{"formula": "W at the Σ17 (410)[001] symmetric tilt grain boundary in fcc Cu", "case": "one solute atom per 0.79 nm²", "xc": "GGA-PBEsol", "remark": "only its sign in r2SCAN was checked against measurements", "effect of solute on work of separation, per solute atom, Rice-Wang (positive = cohesion-enhancing, negative = embrittling), without solute rearrangement to other surface sites [eV]": 1.59}